Simulation summary

crystal, system, theory, calculated band-gap energy (at the transition state) [eV]
HfO₂ (polar orthorhombic Pca2₁) doped with Y on 6.25% of the cation sublattice and charge-balanced by vacancies on 1.56% of O sites, "(111)-oriented film at -2% biaxial strain, single Hf₃₀Y₂O₆₃ special quasirandom structure, lowest unconstrained polarization-switching path found for 32 formula units", HSE06 on r2SCAN+rVV10 geometries, 4.77